Task: estimate the rev-vdW-DF2 result for the band of the symmetric B-Cl stretch of Cl bonded to B (mixed with the motion of the slab's own bonds; Si-B stretch of B bonded to two Cl and Si; one mode per cell) at the reacting site after the step BCl3(g) → BCl2* + Cl* (at the two atoms of one dimer (bare Si and bare Si)) on Si(001)-2×1 with all other surface sites capped by H (A_cell = 2.4 nm²) (remark: the product may have lower forms).
Answer: harmonic wavenumber 438 cm^-1